Formula	Space group	System	Method	Result
Cr6InSi	#200	(001) in-plane biaxial strain of -2%	DFT (LDA)	density of electronic states g(E) within roughly 0.2 eV on either side of the Fermi level 0.599 states/eV per atom
ReRu3Co2	Amm2	-	SevenNet-l3i5 (machine-learned potential)	lowest zone-centre optic mode frequency (negative when imaginary) 65.59 cm^-1
Ti3Cr5	Im-3m	on the lattice of V3Cr5	AM05	density of electronic states g(E) within roughly 0.2 eV on either side of the Fermi level 1.430 states/eV per atom; maximum local spin moment 0.000 μ_B
BeMgO2	I-42d	-	RPA@r2SCAN	enthalpy of formation -2.92 eV per atom